Simulation summary

When Zr4Cu2C (space group Fd-3m) is calculated with r²SCAN, the mean atomic volume is 17 Å3/atom.
We ran r2SCAN+rVV10 on NbMo2Se2S4 (space group R3m) and found that its K_0 is 54 GPa.
When Y4MgIn3 (space group I4/mmm) is calculated with r²SCAN, the occupation n_4d per Y atom is 2.2, the mean energy of the filled yttrium 4d states measured from the Fermi level is -1.70 eV, the occupation n_5s per In atom is 1.2, the mean energy of the filled indium 5s states measured from the Fermi level is -5.86 eV, the occupation n_5p per In atom is 2.4 and the mean energy of the filled indium 5p states measured from the Fermi level is -2.05 eV.
When Rb2KRuOF5 (space group I4mm) is calculated with r²SCAN, the distance to the convex hull is 9 meV per atom, the crystal binding energy relative to isolated atoms is 4.09 eV per atom and the ρ_calc is 3.94 g/cm³.
When C21H18O7 (space group P1) is calculated with r2SCAN+rVV10, the second-order elastic constant C11 is 15.6 GPa, the second-order elastic constant C12 is 7.4 GPa, the second-order elastic constant C13 is 7.8 GPa, the second-order elastic constant C22 is 18.8 GPa, the second-order elastic constant C23 is 10.0 GPa and the second-order elastic constant C33 is 35.4 GPa.
When Pd3AuSn2 (space group P-3m1) is calculated with r²SCAN, the DOS(E_F) (with SOC) is 0.38 per eV per atom.
When Ca2In2S5 (space group P-3m1) is calculated with r2SCAN+rVV10, the effective mass of conduction electrons within the a–b plane is 0.21 m₀ and the electron effective mass along the c axis is 0.41 m₀.
When SrNiF6 (space group R-3) is calculated with r2SCAN+U, the second-order elastic constant C11 is 49.0 GPa, the second-order elastic constant C12 is 17.1 GPa, the second-order elastic constant C13 is 18.2 GPa, the second-order elastic constant C33 is 60.7 GPa, the second-order elastic constant C44 is 22.7 GPa and the second-order elastic constant C14 is -6.3 GPa.